Simulation summary

We ran PBE on the neutral C vacancy in orthorhombic carborundum (#44) (biaxially strained by +2.25% in the (110) plane, supercell of 32 atoms, silicon-rich) and found that its defect formation energy is 3.72 eV.
We ran r²SCAN on monoclinic Sc$_6$AlInN$_8$ (#3) and found that its harmonic mean of the directional hole effective masses is 0.506 m0 and its mixing energy relative to Sc$_3$InN$_4$ and Sc$_3$AlN$_4$ in the P2/c structure is 15.29 meV per atom.
We ran SevenNet-l3i5 (machine-learned potential) on orthorhombic SnSi$_2$Ge$_3$ (#44) and found that its Hill shear modulus is 29.38 GPa, its Young's modulus (Voigt–Reuss–Hill average) is 77.11 GPa, its Poisson's ratio (Voigt–Reuss–Hill average) is 0.312, its H$_V$ (empirical estimate) is 4.437 GPa, its polycrystalline longitudinal sound velocity is 4.875 km s⁻¹ and its transverse wave speed c$_T$ in a polycrystalline solid is 2.548 km s⁻¹.
We ran PBE+D3(BJ) on Sb substituting for W in TaWS4 (P-6m2) (1 in 4) and found that its unit-cell parameter a is 3.308 Å, its lattice parameter c is 11.92 Å, its mean dopant-site bond length (CN = 6) is 2.572 Å and its relative variation of the volume per atom is 4.086 %.
We ran PBEsol on cubic ScAl$_3$N$_4$ (#221) and found that its calculated E$_{gap}$ is 1.94 eV.
We ran SCAN on orthorhombic Hf$_2$ZrTiN$_4$Br$_4$ (#42) (remark: doubtful: it includes the strain energy of another functional's geometry) and found that its formation enthalpy is -1.91 eV/atom.
We ran MACE-MPA-0 (machine-learned potential) on a neutral P vacancy in Si2P2O (Cmc21) (30-atom cell, from the pure elements) and found that its defect formation energy is 2.07 eV.
When a neutral Te-on-Hg antisite (site 2 of 2) in Cd3Hg3Se2STe3 (Cm) (36-atom cell, from the pure elements) is calculated with PET-OMat-S (machine-learned potential), the defect formation energy is 1.28 eV.